Simulation summary

With HSE06 hybrid DFT, we obtain for substitutional tellurium in Si (charge +1, spin 1/2, about Td symmetry, nucleus: Si with 4 Si at 2.36 Å, 5.91 Å from the atom with the most spin, mean of 12 alike) (remark: probably depends on the cell's size; sensitive to the k-mesh; rough, as it's sensitive to the k-mesh; the isotropic part lacks core polarization) a ²⁹Si isotropic hf coupling (A$_{xx}$ + A$_{yy}$ + A$_{zz}$)/3 of -4.74 MHz and an axial spin-dipolar term b of the ²⁹Si A-tensor (A∥ = a$_{iso}$ + 2b) of -0.16 MHz.
With LAK on r2SCAN geometries, we obtain for a Zn atom (bonded to 4 O at 1.92 to 2.02 Å) in melt-quenched amorphous InGaZnO$_4$ (quench rate 270 K/ps) (quenched structure 8, no defects) (remark: such values missed their lab check; a learned potential made the glass) a zinc-67 quadrupolar coupling C_Q of 17.5 MHz.